Relaxed structures from a DFT study of the aqueous cleavage of the Si-O bond of Si(CH3)2(OH)-OSi(OH)3 (a cluster model of a low-k organosilicate) by HF2⁻ with NH4⁺; 3 further explicit waters, its parts already together

They can include metastable forms and fragments. Learned potentials proposed many of the starting structures.

The reactants' complex (2 C, 2 F, 21 H, 1 N, 8 O and 2 Si atoms, singlet), relaxed in B3LYP-D4 in a continuum of water:
36
pbc="F F F"
C 1.345 -0.557 -3.566
Si 0.022 0.351 -2.638
C -0.934 1.565 -3.654
O -1.079 -0.714 -1.992
O 0.748 1.172 -1.39
Si 1.15 1.19 0.176
O 1.666 -0.315 0.558
O -0.166 1.652 1.023
O 2.309 2.313 0.475
F -1.803 -2.039 1.926
F -0.562 -1.308 3.704
N -2.492 0.166 0.329
O 2.04 -1.057 3.074
O -0.026 -2.416 -0.17
O -0.363 1.375 3.642
H 1.86 -1.273 -2.905
H 0.916 -1.117 -4.413
H 2.096 0.146 -3.961
H -1.432 1.06 -4.498
H -1.705 2.063 -3.045
H -0.265 2.338 -4.064
H -0.717 -1.439 -1.412
H 1.86 -0.56 1.509
H -0.176 1.587 2.023
H 3.203 2.157 0.135
H -1.202 -1.687 2.796
H -2.225 -0.128 -0.631
H -2.427 -0.657 0.958
H -1.79 0.867 0.642
H -3.437 0.56 0.343
H 2.504 -1.906 3.126
H 1.114 -1.246 3.357
H 0.656 -1.762 0.103
H -0.677 -2.389 0.562
H -0.451 0.398 3.743
H 0.438 1.609 4.136

The products' complex (2 C, 2 F, 21 H, 1 N, 8 O and 2 Si atoms, singlet), relaxed in B3LYP-D4 in a continuum of water:
36
pbc="F F F"
C -3.044 2.65 0.22
Si -2.595 0.87 0.397
C -3.146 0.024 1.943
O -0.965 0.733 0.182
O 2.106 0.02 2.338
Si 2.01 -1.181 1.24
O 0.408 -1.426 0.944
O 2.828 -0.841 -0.132
O 2.716 -2.539 1.82
F 2.816 1.571 -0.858
F -3.291 0.069 -0.853
N 0.626 0.922 -2.214
O 1.657 -1.799 -2.447
O -0.298 -3.056 -1.028
O 1.241 2.282 1.132
H -2.599 3.237 1.039
H -2.671 3.053 -0.736
H -4.137 2.784 0.252
H -2.709 0.519 2.825
H -4.244 0.056 2.037
H -2.827 -1.031 1.946
H -0.503 -0.094 0.493
H 0.139 -2.099 0.253
H 2.88 0.134 -0.421
H 2.269 -3.028 2.526
H 1.855 2.141 0.364
H 0.315 1.51 -2.993
H 0.821 -0.038 -2.545
H -0.099 0.891 -1.473
H 1.513 1.297 -1.781
H 2.256 -2.196 -3.098
H 2.217 -1.549 -1.674
H 0.393 -2.745 -1.663
H -0.104 -3.993 -0.874
H 0.381 1.94 0.813
H 1.784 0.91 2.027

An intermediate (2 C, 2 F, 21 H, 1 N, 8 O and 2 Si atoms, singlet), relaxed in B3LYP-D4 in a continuum of water:
36
pbc="F F F"
C 0.591 -1.739 -1.176
Si 0.247 0.092 -1.373
C 0.575 1.005 -2.973
O -1.558 -0.201 -1.794
O -0.295 0.988 -0.072
Si -0.541 1.109 1.518
O -2.14 1.268 1.843
O 0.204 2.43 2.113
O 0.068 -0.215 2.293
F 1.998 0.472 -0.785
F -2.931 1.736 -2.186
N 2.677 -0.859 1.492
O -1.485 -2.392 2.006
O -3.059 -0.88 0.35
O 2.397 2.779 0.556
H 1.654 -1.986 -1.313
H -0.003 -2.34 -1.882
H 0.3 -2.053 -0.16
H 0.086 1.993 -2.932
H 1.644 1.16 -3.171
H 0.132 0.464 -3.825
H -1.683 -0.803 -2.543
H -2.69 0.588 1.39
H 1.041 2.666 1.635
H -0.47 -1.053 2.243
H -2.334 0.913 -2.026
H 2.857 -1.862 1.383
H 2.619 -0.401 0.557
H 3.425 -0.438 2.051
H 1.751 -0.709 1.955
H -2.155 -1.978 1.408
H -1.97 -2.615 2.815
H -2.554 -0.701 -0.49
H -3.963 -1.101 0.081
H 3.254 2.702 1.002
H 2.312 1.96 0.015
